Simulation summary

tetragonal PdTi2ZrO in I4/mcm, #140, neutral Zr_Ti, 30-atom cell
functional: HSE06
near-Fermi-level density of states (DOS, window half-width ≈ 0.4 eV): 0.598 states/eV per atom